r2SCAN+U gives NiCu2SiO4 [P2/m] a compression modulus of 186 GPa.
r2SCAN+U gives Mo2GaO6 [Pc] a compression modulus of 234 GPa.
r²SCAN predicts that Y3Sb5O12 [I-43m] has a compression modulus of 72 GPa.
r2SCAN+rVV10 gives Bi7Te10I [P3m1] a compression modulus of 28 GPa.